Calculated properties

[LDA] ZnCuAu₂ [P4/mmm] (remark: without LO-TO splitting): highest phonon wavenumber at q = 0 (without LO–TO splitting) = 184 cm^-1